Simulation summary

| crystal | symmetry | case | functional | result |
|---|---|---|---|---|
| Zr2NbMo2C5 (zirconium niobium molybdenum carbide) | No. 139 | - | PET-MAD-S 1.6 (machine-learned potential) | modulus of rigidity (Hill average) 133.0 GPa; Young's modulus (Voigt–Reuss–Hill average) 339.4 GPa; single-crystal elastic constant C11 413.8 GPa; single-crystal elastic constant C12 234.5 GPa; single-crystal elastic constant C13 102.7 GPa; single-crystal elastic constant C33 568.6 GPa |
| ScTaInC | P3m1 | P3m1 order with 17% unlike pairs | PET-MAD-S 1.6 (machine-learned potential) | polycrystalline transverse sound velocity 2.743 km/s; elastic Debye temperature θD 354.6 K |